First-principles data

Ni at the coincidence interface of Mo(110) with Ru(0001), most stable site, one solute atom per 1.05 nm², matched at 15:16 surface cells, rotated by 24.7°, Ru strained by 3% and 0.9%
functional: r²SCAN
remark: an idealized interface, with no sites tried inside the Ru
shortest Ni-Mo distance from the solute: 2.51 Å
shortest Ni-Ru distance from the solute: 2.53 Å
QTAIM charge of the Ni solute: -0.49 e
Hirshfeld magnetic moment of the nickel solute: 0.00 μ_B
site volume of the Ni solute from Voronoi tessellation: 15.0 Å^3